First-principles data

| crystal | system | theory | remark | result |
|---|---|---|---|---|
| 180-degree domain wall lying in (010) in ferroelectric Pca21 Hf$_{0.964}$La$_{0.018}$Ta$_{0.018}$O$_{2}$ | tetragonal order parameter reversed, polar layers in phase, local symmetry Pbca, one randomly generated arrangement with 168 sites | HSE06 on r2SCAN+rVV10 geometries | not checked against measurements; its three steps pass no La | mean barrier for the wall to move one step, held flat (with oxygen crossing the cation plane) 318 mJ/m² |
| polar orthorhombic (Pca21) Hf0.5Zr0.5O2 with Sb on 18.8% of the cation sites and compensating vacancies on 4.69% of the O sites | stress-free, one quasi-random Hf13Zr13Sb6O61 cell, uniform polarization reversal with oxygen crossing the cation planes, through Pbcm | HSE06 on r2SCAN+rVV10 geometries | - | calculated energy gap (at the transition state) 2.70 eV |
| otherwise H-covered Si(001)-2×1 | reaction GeH3* + H* → GeH2* + H2(g) (elimination from an adsorbed fragment; the group's H leaves with the other site's H) at neighbouring atoms of two dimers in one row (Si-GeH3 and Si-H), 2.36 nm² cell | ωB97M-V//r2SCAN+rVV10 | not checked against measurements | ΔE to the non-interacting products (reaction energy) 1.28 eV; energy change of reaction up to the adsorbed products 1.19 eV; desorption energy of the gaseous product 0.09 eV |
| aqueous-phase reaction of Al(OH)$_{2}$(NHAl(OH)$_{2}$(H$_{2}$O))(H$_{2}$O) with NH$_{2}$OH to give Al(OH)$_{2}$(ONH$_{2}$)(H$_{2}$O) and Al(OH)$_{2}$(NH$_{2}$)(H$_{2}$O) | undissociated species, c = 1 mol/L, pure H2O as implicit solvent only | ωB97M-V/SMD//B3LYP-D4 | checked against only a few measurements | free energy of reaction ΔG$_{r}$ (T = 25 °C) -58.2 kJ mol⁻¹; electronic reaction energy ΔE -56.1 kJ mol⁻¹ |